According to r2SCAN+rVV10, Cs₂FHg in C2/m has a net magnetization of 0.00 μB/atom.

At the DFT (r2SCAN) level, Cu₄Li₂S₃ in C2/m shows a net magnetization of 0.00 μB/atom.

According to DFT (PBEsol), BiIn₂ in P6₃/mmc has a net magnetization of 0.00 μB/atom.

At the DFT (r2SCAN) level, Ir₃Si₂ in Pnma shows a net magnetization of 0.00 μB/atom.

According to DFT (r2SCAN), Sc5SbSe5 in C2/m has a net magnetization of 0.00 μB/atom.

At the DFT (r2SCAN) level, Ba₂Cu₄LaO₈ in Cmmm shows a net magnetization of 0.00 μB/atom.

At the DFT (r2SCAN) level, NaCaLaRuO6 in Pc shows a net magnetization of 0.20 μB/atom.

At the DFT (PBEsol) level, GePd₅Tb in P4/mmm (remark: 4f moments left out) shows a net magnetization of 0.00 μB/atom.

At the DFT (r2SCAN) level, cinnabar-type HgSe shows a net magnetization of 0.00 μB/atom.

At the DFT (r2SCAN) level, GeLuPt₂ in Cmcm shows a net magnetization of 0.00 μB/atom.

According to r2SCAN0, CaMg₃O₄ in Cmmm has a net magnetization of 0.00 μB/atom.

At the DFT (r2SCAN) level, O₃₂RuY₁₅ in Cm (remark: the magnetic order is undecided) shows a net magnetization of 0.10 μB/atom.

According to DFT (r2SCAN), triclinic Mg₂O₇V₂ has a net magnetization of 0.00 μB/atom.

According to r2SCAN+rVV10, Na₂O₇Se₂ in P1̄ has a net magnetization of 0.00 μB/atom.

At the r2SCANh level, Hg₃Mg₈S₁₆SrZn₄ in I4̄m2 shows a net magnetization of 0.00 μB/atom.

At the DFT (r2SCAN) level, defect chalcopyrite Al₂HgTe₄ shows a net magnetization of 0.00 μB/atom.

At the r2SCAN+rVV10 level, Cu₂SeSnTe₃Zn in Cm shows a net magnetization of 0.00 μB/atom.

At the r2SCANh level, Ga24SnGe5O48 in P2/m shows a net magnetization of 0.00 μB/atom.

At the HSEsol level, BSb₃₂Sn₁₆Zn₁₅ in P4̄ shows a net magnetization of 0.00 μB/atom.

At the DFT (PBEsol) level, Sb3Te2 in P-3m1 shows a net magnetization of 0.00 μB/atom.

At the vdW-DF-cx level, HfTe₃ in P2₁/m shows a net magnetization of 0.00 μB/atom.

According to DFT (r2SCAN), PScZr in Pnma (remark: the magnetic order is undecided) has a net magnetization of 0.05 μB/atom.

According to DFT (r2SCAN), BeZnSi2P4 in I-4 has a net magnetization of 0.00 μB/atom.

At the r2SCAN+rVV10 level, C₂F₄ in P2₁/c shows a net magnetization of 0.00 μB/atom.